DFT results

Pa3Ru7P4 (C2/m), (100) slab / DFT (r2SCAN) / specific surface energy: 1.8 J/m²
Sc3As2Te (I4/mmm), (001) slab / DFT (r2SCAN) / specific surface energy: 0.5 J/m²
ZnCrO4 (Cmcm), (112) slab, nonmagnetic calculation / DFT (r2SCAN) / specific surface energy: 0.5 J/m²
Ba4AlNbO8 (Cmmm), (010) slab / DFT (r2SCAN) / specific surface energy: 0.5 J/m²